formula & symmetry & functional & remark & formation energy [eV per atom] \\
\hline
Hf$_{10}$NiPd & C2/m & r²SCAN & - & -0.1 \\
Nb4RhPt3 & P4/mmm & rev-vdW-DF2 & doubtful: it includes the strain energy of another functional's geometry & -0.6 \\